| Crystal | Symmetry | Case | experimental value | Theory | Remark | Calculated smallest direct gap [eV] |
|---|---|---|---|---|---|---|
| half-Heusler TiIrAs | - | - | - | DFT-HSE06 | - | 1.563 |
| Cd2SiO4 | I-42d | - | - | DFT-HSE06 | - | 3.287 |
| ZrSi2Ge3 | P3m1 | - | - | LAK | - | 0.240 |
| ordered Hf0.5Zr0.5S1.5Se0.5 | Pm | under uniaxial strain of +1% in the [001] direction | - | TASK | - | 1.677 |
| BaAl2S4 | I422 | - | BaAl2S4 (cubic, Pa-3): band gap 4.1 eV | evGW@r2SCAN | - | 5.796 |
| ordered InP0.2As0.8 | I-4 | - | - | DFT-HSE06 | - | 0.554 |
| Ca3ZnO4 | Cmmm | - | - | DFT-HSE06 | - | 4.675 |
| Ga3SbAs2 | I-4m2 | - | - | DFT-PBEsol | doubtful: the gap is so narrow that the bands may be crossed or inverted | 0.038 |